Computed values

Ta3Fe2Si (C2/m, #12) | r2SCAN meta-GGA | mass density: 13.03 g/cm3 | energy relative to the most stable decomposition products: 50 meV/atom | cohesive energy per atom: 6.62 eV per atom | DOS at the Fermi level: 0.72 per eV per atom
Zn3AlAs3 (P4/nmm, #129) | r2SCAN+rVV10 | mass density: 5.16 g/cm3 | energy relative to the most stable decomposition products: 158 meV/atom | cohesive energy per atom: 2.73 eV per atom | DOS at the Fermi level: 0.02 per eV per atom